r2SCAN+rVV10 run on clean (110)-oriented AlAs surface, neutral Zn atom on Al's site, 1.36 nm² cell finished: mean Zn–host bond length with Zn in the top atomic layer = 2.41 Å, average Zn–host bond length for Zn in the second atomic layer = 2.46 Å, average bond distance ⟨r⟩ to the surrounding host atoms for Zn in the third atomic plane = 2.46 Å, mean length of the Zn atom's bonds to the host (in the fourth atomic layer) = 2.45 Å, mean bond length ⟨d(Zn–host)⟩ for Zn at a site in the 6th atomic layer = 2.45 Å